{"formula": "Heusler AlCu₂Ti", "xc": "LDA", "formation energy [eV/atom]": -0.3}